crystal, symmetry, case, method, remark, result
rhombohedral Cs2F6RbRh, R-3, -, PBEsol+DMFT, -, largest lasting magnetic moment of any d shell in the paramagnetic regime 0.000 μB; max. d-shell μ_inst 0.795 μB
NbHfCN, R3m, -, PBEsol+DMFT, -, largest lasting magnetic moment of any d shell in the paramagnetic regime 0.001 μB; max. d-shell μ_inst 1.647 μB; effective mass enhancement 1.068
cubic BaFeO6SrTa, F-43m, -, PBEsol+DMFT, not the ground state, largest lasting magnetic moment of any d shell in the paramagnetic regime 4.697 μB; max. d-shell μ_inst 4.725 μB
MnCrAl, P4/nmm, -, PBEsol+DMFT, -, largest lasting magnetic moment of any d shell in the paramagnetic regime 0.459 μB; max. d-shell μ_inst 2.061 μB; effective mass enhancement 1.447
tetragonal BeMnO4Zn2, I-42m, -1.6% axial strain in the [110] direction, PBEsol+DMFT, -, largest lasting magnetic moment of any d shell in the paramagnetic regime 4.816 μB; max. d-shell μ_inst 4.835 μB
LaRhGe, I41md, -, PBEsol+DMFT, -, largest lasting magnetic moment of any d shell in the paramagnetic regime 0.051 μB; max. d-shell μ_inst 1.183 μB; effective mass enhancement 1.056
hexagonal InO2Ti4Zn, P-6m2, (10-10) plane strained biaxially by -1.2%, PBEsol+DMFT, -, largest lasting magnetic moment of any d shell in the paramagnetic regime 0.216 μB; max. d-shell μ_inst 1.638 μB; effective mass enhancement 1.283
triclinic As4NbTa, P1, -, PBEsol+DMFT, -, largest lasting magnetic moment of any d shell in the paramagnetic regime 0.000 μB; max. d-shell μ_inst 1.710 μB; effective mass enhancement 1.030
monoclinic H2TeTi, Cm, -, PBEsol+DMFT, -, largest lasting magnetic moment of any d shell in the paramagnetic regime 0.093 μB; max. d-shell μ_inst 1.597 μB; effective mass enhancement 1.141
tetragonal InV2, I4/mmm, -, PBEsol+DMFT, -, largest lasting magnetic moment of any d shell in the paramagnetic regime 0.287 μB; max. d-shell μ_inst 1.941 μB; effective mass enhancement 1.382
cubic AsRhS, P2_13, -, PBEsol+DMFT, -, largest lasting magnetic moment of any d shell in the paramagnetic regime 0.034 μB; max. d-shell μ_inst 1.176 μB
tetragonal Pt3Rh, P4/mmm, -, PBEsol+DMFT, -, largest lasting magnetic moment of any d shell in the paramagnetic regime 0.267 μB; max. d-shell μ_inst 1.295 μB; effective mass enhancement 1.112
Cs2SrMnI6, Fm-3m, -, PBEsol+DMFT, -, largest lasting magnetic moment of any d shell in the paramagnetic regime 4.873 μB; max. d-shell μ_inst 4.886 μB
tetragonal AgTiZr, I4mm, -, PBEsol+DMFT, -, largest lasting magnetic moment of any d shell in the paramagnetic regime 0.136 μB; max. d-shell μ_inst 1.663 μB; effective mass enhancement 1.113
L12 Rh3Ta, -, -2.4% axial strain in the [110] direction, PBEsol+DMFT, -, largest lasting magnetic moment of any d shell in the paramagnetic regime 0.058 μB; max. d-shell μ_inst 1.262 μB; effective mass enhancement 1.129
Ir2TiAl4, R-3m, -, PBEsol+DMFT, -, largest lasting magnetic moment of any d shell in the paramagnetic regime 0.110 μB; max. d-shell μ_inst 1.586 μB; effective mass enhancement 1.074
tetragonal CuGa2Ti2Zr, I4/mmm, -, PBEsol+DMFT, -, largest lasting magnetic moment of any d shell in the paramagnetic regime 0.289 μB; max. d-shell μ_inst 1.669 μB; effective mass enhancement 1.191
tetragonal CoLuOP, P4/nmm, (001) plane strained biaxially by -0.75%, PBEsol+DMFT, -, largest lasting magnetic moment of any d shell in the paramagnetic regime 0.260 μB; max. d-shell μ_inst 1.392 μB; effective mass enhancement 1.474
Zr3Rh2NiGa3, P-62m, -, PBEsol+DMFT, -, largest lasting magnetic moment of any d shell in the paramagnetic regime 0.045 μB; max. d-shell μ_inst 1.232 μB; effective mass enhancement 1.051
cubic GaIrRhSc, F-43m, -, PBEsol+DMFT, -, largest lasting magnetic moment of any d shell in the paramagnetic regime 0.057 μB; max. d-shell μ_inst 1.188 μB; effective mass enhancement 1.043
tetragonal Ge2LaMnPd, I-4m2, -, PBEsol+DMFT, -, largest lasting magnetic moment of any d shell in the paramagnetic regime 3.326 μB; max. d-shell μ_inst 3.519 μB
cubic Co4FeMn3, Im-3m, -, PBEsol+DMFT, -, largest lasting magnetic moment of any d shell in the paramagnetic regime 3.281 μB; max. d-shell μ_inst 3.501 μB
monoclinic CrCu2GaO4, C2/m, -, PBEsol+DMFT, -, largest lasting magnetic moment of any d shell in the paramagnetic regime 2.911 μB; max. d-shell μ_inst 3.057 μB
tetragonal RhSi6Sr, P4/mmm, in the SrRhAl6 lattice, PBEsol+DMFT, -, largest lasting magnetic moment of any d shell in the paramagnetic regime 0.028 μB; max. d-shell μ_inst 1.139 μB; effective mass enhancement 1.006
tetragonal RuSn2, I4/mcm, (110) plane strained biaxially by -2%, PBEsol+DMFT, -, largest lasting magnetic moment of any d shell in the paramagnetic regime 0.138 μB; max. d-shell μ_inst 1.451 μB; effective mass enhancement 1.150
trigonal Ti2W7, P-3m1, -, PBEsol+DMFT, -, largest lasting magnetic moment of any d shell in the paramagnetic regime 0.080 μB; max. d-shell μ_inst 1.587 μB; effective mass enhancement 1.040
cubic LaPdRuY, F-43m, -, PBEsol+DMFT, -, largest lasting magnetic moment of any d shell in the paramagnetic regime 0.086 μB; max. d-shell μ_inst 1.477 μB; effective mass enhancement 1.090
tetragonal AuNbTa2, P4/mmm, -, PBEsol+DMFT, -, largest lasting magnetic moment of any d shell in the paramagnetic regime 0.090 μB; max. d-shell μ_inst 1.694 μB; effective mass enhancement 1.017
orthorhombic B2NiRe, Amm2, -, PBEsol+DMFT, -, largest lasting magnetic moment of any d shell in the paramagnetic regime 0.042 μB; max. d-shell μ_inst 1.058 μB; effective mass enhancement 1.089
tetragonal MoTa2W2, I4mm, -, PBEsol+DMFT, -, largest lasting magnetic moment of any d shell in the paramagnetic regime 0.000 μB; max. d-shell μ_inst 1.720 μB; effective mass enhancement 1.015
tetragonal Nb2Tl, I4/mmm, -, PBEsol+DMFT, -, largest lasting magnetic moment of any d shell in the paramagnetic regime 0.109 μB; max. d-shell μ_inst 1.752 μB; effective mass enhancement 1.132
tetragonal NNbO2Sr, P4mm, [100]–[001] shear strain: +1.5%, PBEsol+DMFT, -, largest lasting magnetic moment of any d shell in the paramagnetic regime 0.065 μB; max. d-shell μ_inst 1.454 μB